formula; system; functional; remark; Marcus barrier for electron capture in charge state +1 [eV]; non-radiative hole-capture barrier by Marcus theory, starting from charge state 0 [eV]
3C-silicon carbide; silicon-site iron, net spin 3 μB at charge +1 and 4 μB at charge 0; DD-r2SCAN; such barriers missed their lab check, and real ones can be far lower; 2.27; 0.14